First-principles data

| crystal | symmetry | case | theory | result |
|---|---|---|---|---|
| AlPbLi2 | P4/mmm | - | PET-OMAD-S (machine-learned potential) | formation energy -0.15 eV/atom |
| MoSnS4 | Cm | +1.6% strain along [010], no Poisson relaxation | PBE+D3(BJ) | density of states within about 0.2 eV of the Fermi level 0.317 states/eV per atom; energy relative to the unstrained cell 1.855 meV/atom; uniaxial stress, positive in tension 2.135 GPa |
| ordered Si0.125Ge0.875 | P-43m | under biaxial strain of -1% in the (001) plane | PBE | volume 23.0 Å³/atom |
| Pb3Sn3S5Se | Cm | -1.5% biaxial strain in the (001) plane | PBEsol | longest distance from Sn to its first shell of neighbours 3.129 Å; strain normal to the (001) plane 1.206 % |